Simulation summary

PBEsol run on Ga2InAg [No. 25] finished: lowest zone-center optical phonon frequency (negative if imaginary) = 46.69 cm-1
LDA run on ordered Mg0.5Zn0.5Se [No. 166] finished: lowest zone-center optical phonon frequency (negative if imaginary) = 70.91 cm-1
HSE03 run on Sn2MnCr3 [No. 99] finished: electronic DOS in a window of about ±0.2 eV centered on the Fermi energy = 0.696 states/eV per atom, modulus of rigidity (Hill average) = 89.48 GPa, isotropic Young's modulus in the Voigt–Reuss–Hill (VRH) scheme = 232.7 GPa, C11 = 338.3 GPa, C12 = 103.7 GPa, C13 = 139.0 GPa
EAM (force field) run on CuAg [No. 51] finished: average volume per atom = 15 Å³/atom
HSE06 run on InZrSc [No. 107] finished: calculated bandgap = 0.0 eV
PET-MAD-S 1.6 (machine-learned potential) run on Rh2Ru4WTa [No. 12] finished: lowest zone-center optical phonon frequency (negative if imaginary) = 62.12 cm-1
PBEsol run on anti-Ruddlesden–Popper Ca4As2O [I4/mmm] finished: modulus of rigidity (Hill average) = 43.79 GPa, isotropic Young's modulus in the Voigt–Reuss–Hill (VRH) scheme = 106.2 GPa, C11 = 136.4 GPa, C12 = 22.51 GPa, C13 = 30.02 GPa
r2SCAN run on InAgSe2 [No. 166], uniaxially strained by +1.5% along [1-100], zero transverse strain finished: lowest zone-center optical phonon frequency (negative if imaginary) = 20.06 cm-1
rVV10 run on ZrTe2 [R-3m] finished: electronic DOS in a window of about ±0.2 eV centered on the Fermi energy = 0.345 states/eV per atom
PBEsol run on L12 Al3Ta finished: e-ph coupling constant = 0.677, electron mean free path at 300 K = 4.967 nm
r2SCAN+SOC run on Ga4In2As3Sb3 [No. 156] finished: average volume per atom = 28 Å³/atom
r2SCAN+rVV10 run on PdHf2Si2 [No. 71] finished: electronic DOS in a window of about ±0.2 eV centered on the Fermi energy = 0.488 states/eV per atom